Relaxed structures from a DFT study of CH2OH adsorbed on Ru(0001) precovered with 1.3 dmbd per nm²

They can include metastable forms and reference structures, such as a clean host or a free molecule. Learned potentials proposed many of the starting structures, and made any amorphous part.

A slab (C13H23ORu100), relaxed in rev-vdW-DF2 with the first 50 atoms held:
137
Lattice="13.5531 0 0 -6.7765 11.7373 0 0 0 25" pbc="T T F"
Ru 0 1.565 6
Ru 2.711 1.565 6
Ru 5.421 1.565 6
Ru 8.132 1.565 6
Ru 10.842 1.565 6
Ru -1.355 3.912 6
Ru 1.355 3.912 6
Ru 4.066 3.912 6
Ru 6.777 3.912 6
Ru 9.487 3.912 6
Ru -2.711 6.26 6
Ru 0 6.26 6
Ru 2.711 6.26 6
Ru 5.421 6.26 6
Ru 8.132 6.26 6
Ru -4.066 8.607 6
Ru -1.355 8.607 6
Ru 1.355 8.607 6
Ru 4.066 8.607 6
Ru 6.776 8.607 6
Ru -5.421 10.955 6
Ru -2.711 10.955 6
Ru 0 10.955 6
Ru 2.711 10.955 6
Ru 5.421 10.955 6
Ru 1.355 0.782 8.138
Ru 4.066 0.782 8.138
Ru 6.777 0.782 8.138
Ru 9.487 0.782 8.138
Ru 12.198 0.782 8.138
Ru 0 3.13 8.138
Ru 2.711 3.13 8.138
Ru 5.421 3.13 8.138
Ru 8.132 3.13 8.138
Ru 10.843 3.13 8.138
Ru -1.355 5.477 8.138
Ru 1.355 5.477 8.138
Ru 4.066 5.477 8.138
Ru 6.777 5.477 8.138
Ru 9.487 5.477 8.138
Ru -2.711 7.825 8.138
Ru 0 7.825 8.138
Ru 2.711 7.825 8.138
Ru 5.421 7.825 8.138
Ru 8.132 7.825 8.138
Ru -4.066 10.172 8.138
Ru -1.355 10.172 8.138
Ru 1.355 10.172 8.138
Ru 4.066 10.172 8.138
Ru 6.777 10.172 8.138
Ru 2.704 1.566 10.25
Ru -0.002 10.954 10.235
Ru -0.006 1.566 10.268
Ru 5.428 1.56 10.279
Ru 8.126 1.57 10.27
Ru 10.847 1.569 10.277
Ru -1.357 3.916 10.274
Ru 1.349 3.908 10.287
Ru 4.061 3.917 10.274
Ru 6.787 3.914 10.282
Ru 9.489 3.913 10.284
Ru -2.717 6.267 10.268
Ru 0.001 6.257 10.27
Ru 2.713 6.27 10.26
Ru 5.427 6.264 10.258
Ru 8.126 6.266 10.275
Ru -4.071 8.605 10.282
Ru -1.366 8.593 10.289
Ru 1.364 8.61 10.274
Ru 4.077 8.597 10.271
Ru 6.771 8.606 10.267
Ru -5.415 10.972 10.274
Ru -2.713 10.963 10.289
Ru 2.713 10.953 10.275
Ru 5.413 10.962 10.273
Ru 1.334 0.818 12.333
Ru 9.522 0.8 12.335
Ru 12.194 0.779 12.34
Ru -0.011 3.126 12.343
Ru 8.162 3.143 12.333
Ru 10.839 3.136 12.341
Ru 2.69 3.151 12.338
Ru 5.403 3.176 12.347
Ru 1.362 5.428 12.316
Ru 6.785 5.441 12.336
Ru -1.367 5.469 12.338
Ru 4.043 5.49 12.316
Ru 9.511 5.454 12.334
Ru -2.688 7.796 12.334
Ru -1.382 10.149 12.338
Ru 1.383 10.213 12.328
Ru 4.044 10.203 12.32
Ru 6.795 10.228 12.339
Ru 6.803 0.766 12.435
Ru 0.001 7.797 12.351
Ru 2.658 7.811 12.396
Ru 5.388 7.828 12.415
Ru 8.135 7.838 12.415
Ru -4.076 10.195 12.352
Ru 4.076 0.801 12.457
C 8.053 9.358 14.122
C -0.181 11.025 14.085
C 4.323 2.237 14.152
H -1.037 10.254 14.221
H 5.177 3.009 14.255
H 7.157 10.016 14.349
C 2.015 7.781 14.428
C 6.217 0.636 14.501
C 4.731 0.89 14.522
O 0.533 7.795 14.521
H -4.601 9.886 14.516
H 3.428 2.654 14.649
C 7.952 7.962 14.567
C 5.408 8.069 14.586
H 0.727 10.588 14.556
H 7.252 5.219 14.718
H 0.226 6.888 14.735
C 6.642 7.341 14.658
H 5.415 9.138 14.822
H 2.347 8.693 14.947
H 2.38 6.894 14.97
H 4.549 7.547 15.013
H -3.509 7.876 15.092
H 5.545 5.545 15.16
C 6.568 5.939 15.217
H 9.22 6.317 15.248
H 8.133 1.112 15.397
C 9.093 7.401 15.385
H 2.846 0.366 15.46
C 7.068 1.349 15.532
H 6.962 2.443 15.46
H -2.7 10.813 15.535
C 3.922 0.165 15.578
H 6.873 5.957 16.281
H 8.928 7.595 16.462
H 4.225 0.505 16.587
H 6.767 1.046 16.553

A slab (C13H23ORu100), relaxed in rev-vdW-DF2 with the first 50 atoms held:
137
Lattice="13.5531 0 0 -6.7765 11.7373 0 0 0 25" pbc="T T F"
Ru 0 1.565 6
Ru 2.711 1.565 6
Ru 5.421 1.565 6
Ru 8.132 1.565 6
Ru 10.842 1.565 6
Ru -1.355 3.912 6
Ru 1.355 3.912 6
Ru 4.066 3.912 6
Ru 6.777 3.912 6
Ru 9.487 3.912 6
Ru -2.711 6.26 6
Ru 0 6.26 6
Ru 2.711 6.26 6
Ru 5.421 6.26 6
Ru 8.132 6.26 6
Ru -4.066 8.607 6
Ru -1.355 8.607 6
Ru 1.355 8.607 6
Ru 4.066 8.607 6
Ru 6.776 8.607 6
Ru -5.421 10.955 6
Ru -2.711 10.955 6
Ru 0 10.955 6
Ru 2.711 10.955 6
Ru 5.421 10.955 6
Ru 1.355 0.782 8.138
Ru 4.066 0.782 8.138
Ru 6.777 0.782 8.138
Ru 9.487 0.782 8.138
Ru 12.198 0.782 8.138
Ru 0 3.13 8.138
Ru 2.711 3.13 8.138
Ru 5.421 3.13 8.138
Ru 8.132 3.13 8.138
Ru 10.843 3.13 8.138
Ru -1.355 5.477 8.138
Ru 1.355 5.477 8.138
Ru 4.066 5.477 8.138
Ru 6.777 5.477 8.138
Ru 9.487 5.477 8.138
Ru -2.711 7.825 8.138
Ru 0 7.825 8.138
Ru 2.711 7.825 8.138
Ru 5.421 7.825 8.138
Ru 8.132 7.825 8.138
Ru -4.066 10.172 8.138
Ru -1.355 10.172 8.138
Ru 1.355 10.172 8.138
Ru 4.066 10.172 8.138
Ru 6.777 10.172 8.138
Ru 1.355 3.911 10.235
Ru -2.721 6.261 10.248
Ru -2.703 10.959 10.238
Ru -0.007 1.551 10.268
Ru 2.715 1.563 10.279
Ru 5.432 1.556 10.28
Ru 8.125 1.561 10.266
Ru 10.841 1.566 10.274
Ru -1.354 3.919 10.292
Ru 4.063 3.912 10.283
Ru 6.767 3.922 10.274
Ru 9.496 3.932 10.276
Ru 0.012 6.249 10.278
Ru 2.706 6.258 10.273
Ru 5.428 6.264 10.281
Ru 8.128 6.259 10.28
Ru -4.068 8.621 10.285
Ru -1.362 8.622 10.272
Ru 1.366 8.608 10.279
Ru 4.069 8.609 10.283
Ru 6.771 8.605 10.266
Ru -5.408 10.956 10.276
Ru 0.005 10.958 10.259
Ru 2.704 10.961 10.276
Ru 5.405 10.966 10.277
Ru 1.364 0.779 12.326
Ru 4.035 0.771 12.326
Ru 12.231 0.782 12.327
Ru 5.389 3.143 12.326
Ru 10.842 3.149 12.349
Ru 8.153 3.186 12.338
Ru 4.102 5.49 12.339
Ru 6.769 5.468 12.341
Ru 9.478 5.494 12.333
Ru -2.688 7.824 12.329
Ru 2.745 7.837 12.332
Ru 5.391 7.812 12.333
Ru -0.011 7.864 12.339
Ru 1.352 10.139 12.332
Ru -1.396 10.192 12.315
Ru 4.062 10.152 12.33
Ru 6.745 10.193 12.341
Ru 6.745 0.781 12.438
Ru 9.482 0.805 12.409
Ru -0.004 3.087 12.351
Ru 2.74 3.119 12.354
Ru 1.384 5.459 12.439
Ru 8.152 7.823 12.365
Ru -4.085 10.131 12.422
Ru -1.344 5.498 12.454
C 9.346 2.27 14.126
C 1.18 4.007 14.104
C -1.108 6.946 14.143
H 0.324 3.235 14.235
C -4.996 9.319 14.184
H 8.468 2.97 14.321
H -0.251 7.713 14.25
H 8.26 8.218 14.325
C 9.158 0.88 14.548
H 10.252 2.757 14.546
C 0.786 5.353 14.506
C -0.702 5.596 14.517
O 7.312 10.025 14.534
C 7.798 0.333 14.622
C 6.616 1.135 14.603
H 2.088 3.578 14.579
H -2 7.365 14.646
H 1.536 9.918 14.639
H -6.001 10.973 14.653
H 6.68 2.205 14.823
H 5.711 0.667 15
H -4.246 9.462 14.982
H -0.155 10.315 15.096
H 11.218 0.704 15.166
C 0.885 10.662 15.157
H 3.555 10.911 15.253
C 10.24 0.26 15.406
H -2.591 5.07 15.444
H 2.694 5.847 15.41
H 1.521 7.176 15.445
H -1.361 3.783 15.527
C 1.627 6.084 15.533
C -1.516 4.871 15.57
H 1.201 10.637 16.218
H 10.032 0.438 16.48
H -1.219 5.211 16.581
H 1.32 5.795 16.556

A slab (C13H23ORu100), relaxed in rev-vdW-DF2 with the first 50 atoms held:
137
Lattice="13.5531 0 0 -6.7765 11.7373 0 0 0 25" pbc="T T F"
Ru 0 1.565 6
Ru 2.711 1.565 6
Ru 5.421 1.565 6
Ru 8.132 1.565 6
Ru 10.842 1.565 6
Ru -1.355 3.912 6
Ru 1.355 3.912 6
Ru 4.066 3.912 6
Ru 6.777 3.912 6
Ru 9.487 3.912 6
Ru -2.711 6.26 6
Ru 0 6.26 6
Ru 2.711 6.26 6
Ru 5.421 6.26 6
Ru 8.132 6.26 6
Ru -4.066 8.607 6
Ru -1.355 8.607 6
Ru 1.355 8.607 6
Ru 4.066 8.607 6
Ru 6.776 8.607 6
Ru -5.421 10.955 6
Ru -2.711 10.955 6
Ru 0 10.955 6
Ru 2.711 10.955 6
Ru 5.421 10.955 6
Ru 1.355 0.782 8.138
Ru 4.066 0.782 8.138
Ru 6.777 0.782 8.138
Ru 9.487 0.782 8.138
Ru 12.198 0.782 8.138
Ru 0 3.13 8.138
Ru 2.711 3.13 8.138
Ru 5.421 3.13 8.138
Ru 8.132 3.13 8.138
Ru 10.843 3.13 8.138
Ru -1.355 5.477 8.138
Ru 1.355 5.477 8.138
Ru 4.066 5.477 8.138
Ru 6.777 5.477 8.138
Ru 9.487 5.477 8.138
Ru -2.711 7.825 8.138
Ru 0 7.825 8.138
Ru 2.711 7.825 8.138
Ru 5.421 7.825 8.138
Ru 8.132 7.825 8.138
Ru -4.066 10.172 8.138
Ru -1.355 10.172 8.138
Ru 1.355 10.172 8.138
Ru 4.066 10.172 8.138
Ru 6.777 10.172 8.138
Ru 5.424 1.572 10.243
Ru 5.421 10.951 10.237
Ru -0.018 1.572 10.288
Ru 2.725 1.57 10.276
Ru 8.124 1.569 10.253
Ru 10.847 1.555 10.281
Ru -1.346 3.914 10.285
Ru 1.354 3.911 10.278
Ru 4.067 3.909 10.269
Ru 6.769 3.916 10.283
Ru 9.479 3.922 10.273
Ru -2.705 6.263 10.263
Ru -0.006 6.266 10.273
Ru 2.706 6.267 10.27
Ru 5.427 6.26 10.274
Ru 8.129 6.266 10.272
Ru -4.059 8.596 10.299
Ru -1.366 8.605 10.264
Ru 1.354 8.605 10.274
Ru 4.06 8.593 10.274
Ru 6.778 8.611 10.281
Ru -5.436 10.951 10.274
Ru -2.712 10.972 10.27
Ru 0.007 10.977 10.271
Ru 2.71 10.959 10.286
Ru 1.355 0.819 12.333
Ru 6.748 0.811 12.33
Ru 5.402 3.119 12.335
Ru 0.023 3.155 12.331
Ru 2.715 3.173 12.331
Ru 8.107 3.152 12.342
Ru 10.819 3.172 12.341
Ru -1.347 5.444 12.344
Ru 1.384 5.446 12.329
Ru 4.064 5.479 12.338
Ru 6.778 5.473 12.34
Ru 9.451 5.501 12.32
Ru 2.753 7.802 12.329
Ru 5.427 7.788 12.336
Ru 8.098 7.818 12.337
Ru 4.062 10.138 12.349
Ru 6.778 10.149 12.339
Ru -4.069 10.19 12.337
Ru -1.304 10.206 12.332
Ru 1.348 10.19 12.345
Ru 4.049 0.738 12.407
Ru 9.48 0.796 12.437
Ru 12.198 0.769 12.45
Ru -2.739 7.823 12.421
Ru 0.011 7.835 12.404
C 9.678 2.261 14.121
C -0.076 9.308 14.139
C 5.214 11.081 14.125
H 10.531 3.03 14.243
H 4.375 10.29 14.242
C -3.621 11.707 14.19
H -3.969 10.626 14.315
H -0.969 9.963 14.367
O 1.927 0.709 14.539
C 11.569 0.682 14.518
C 10.08 0.915 14.508
C -0.186 7.9 14.549
H 0.823 9.823 14.539
H 2.187 1.658 14.609
H 8.774 2.683 14.606
H -0.942 5.136 14.574
C -1.503 7.28 14.622
C -2.725 8.03 14.598
H 6.128 10.672 14.601
H -2.675 9.083 14.885
H 3.903 0.088 14.995
H -3.602 7.519 15.008
H -2.617 5.496 15.131
C -1.582 5.862 15.134
H 1.901 7.8 15.097
H 1.077 6.237 15.197
H 8.186 0.38 15.418
H -1.254 2.52 15.433
C 0.947 7.317 15.364
H -0.124 1.147 15.529
H 2.656 10.845 15.534
C 9.261 0.195 15.559
C 12.369 1.429 15.566
H -1.203 5.823 16.174
H 0.769 7.48 16.445
H 9.541 0.553 16.569
H 11.983 1.188 16.575

A slab (C13H23ORu100), relaxed in rev-vdW-DF2 with the first 50 atoms held:
137
Lattice="13.5531 0 0 -6.7765 11.7373 0 0 0 25" pbc="T T F"
Ru 0 1.565 6
Ru 2.711 1.565 6
Ru 5.421 1.565 6
Ru 8.132 1.565 6
Ru 10.842 1.565 6
Ru -1.355 3.912 6
Ru 1.355 3.912 6
Ru 4.066 3.912 6
Ru 6.777 3.912 6
Ru 9.487 3.912 6
Ru -2.711 6.26 6
Ru 0 6.26 6
Ru 2.711 6.26 6
Ru 5.421 6.26 6
Ru 8.132 6.26 6
Ru -4.066 8.607 6
Ru -1.355 8.607 6
Ru 1.355 8.607 6
Ru 4.066 8.607 6
Ru 6.776 8.607 6
Ru -5.421 10.955 6
Ru -2.711 10.955 6
Ru 0 10.955 6
Ru 2.711 10.955 6
Ru 5.421 10.955 6
Ru 1.355 0.782 8.138
Ru 4.066 0.782 8.138
Ru 6.777 0.782 8.138
Ru 9.487 0.782 8.138
Ru 12.198 0.782 8.138
Ru 0 3.13 8.138
Ru 2.711 3.13 8.138
Ru 5.421 3.13 8.138
Ru 8.132 3.13 8.138
Ru 10.843 3.13 8.138
Ru -1.355 5.477 8.138
Ru 1.355 5.477 8.138
Ru 4.066 5.477 8.138
Ru 6.777 5.477 8.138
Ru 9.487 5.477 8.138
Ru -2.711 7.825 8.138
Ru 0 7.825 8.138
Ru 2.711 7.825 8.138
Ru 5.421 7.825 8.138
Ru 8.132 7.825 8.138
Ru -4.066 10.172 8.138
Ru -1.355 10.172 8.138
Ru 1.355 10.172 8.138
Ru 4.066 10.172 8.138
Ru 6.777 10.172 8.138
Ru 5.422 6.27 10.231
Ru 0.001 10.955 10.233
Ru -0.005 1.564 10.273
Ru 2.703 1.564 10.251
Ru 5.433 1.556 10.285
Ru 8.126 1.573 10.276
Ru 10.848 1.567 10.277
Ru -1.354 3.913 10.273
Ru 1.349 3.904 10.286
Ru 4.063 3.918 10.276
Ru 6.787 3.925 10.285
Ru 9.486 3.91 10.289
Ru -2.712 6.265 10.273
Ru 0.004 6.254 10.273
Ru 2.714 6.266 10.268
Ru 8.125 6.253 10.275
Ru -4.071 8.602 10.283
Ru -1.363 8.588 10.287
Ru 1.363 8.61 10.27
Ru 4.058 8.619 10.252
Ru 6.781 8.602 10.272
Ru -5.418 10.962 10.267
Ru -2.715 10.964 10.284
Ru 2.714 10.957 10.271
Ru 5.422 10.959 10.281
Ru 1.339 0.773 12.334
Ru 9.515 0.807 12.338
Ru 12.2 0.774 12.343
Ru -0.007 3.127 12.345
Ru 2.681 3.133 12.333
Ru 5.415 3.146 12.341
Ru 8.158 3.13 12.338
Ru 10.847 3.127 12.34
Ru 1.374 5.425 12.314
Ru 9.519 5.446 12.335
Ru -1.355 5.462 12.336
Ru 4.056 5.483 12.335
Ru -2.69 7.818 12.328
Ru 5.389 7.854 12.321
Ru -1.394 10.142 12.33
Ru -4.068 10.197 12.327
Ru 1.389 10.208 12.329
Ru 4.065 10.195 12.325
Ru 6.771 10.188 12.326
Ru 6.805 0.761 12.443
Ru 0.008 7.788 12.353
Ru 2.657 7.823 12.39
Ru 4.082 0.809 12.462
Ru 6.787 5.494 12.457
Ru 8.171 7.868 12.456
C -0.191 10.96 14.05
C 5.645 6.476 14.113
C 4.335 2.184 14.18
H 5.391 7.598 14.232
H -1.051 10.183 14.193
H 5.198 2.94 14.259
C 2.055 7.795 14.428
C 6.219 0.56 14.508
C 4.736 0.831 14.53
O 0.57 7.765 14.526
C 7.853 8.514 14.538
H 0.716 10.509 14.514
H 4.808 5.916 14.579
C 6.977 6.094 14.571
C 8.07 7.095 14.584
H 3.445 2.607 14.678
H 0.293 6.844 14.719
H 6.86 8.935 14.735
H 9.732 5.662 14.781
H 2.357 8.722 14.938
H -4.889 9.135 14.932
H 2.449 6.928 14.981
H -3.377 7.372 15.017
C 9.379 6.632 15.19
H 2.83 0.3 15.419
H 8.136 0.965 15.433
H -2.749 10.722 15.441
C 3.899 0.073 15.541
H 6.181 4.33 15.522
H 7.958 4.354 15.457
C 7.072 1.2 15.583
H 6.969 2.291 15.587
C 7.064 4.979 15.59
H 9.269 6.495 16.283
H 4.199 0.355 16.569
H 6.769 0.828 16.581
H 7.094 5.401 16.613
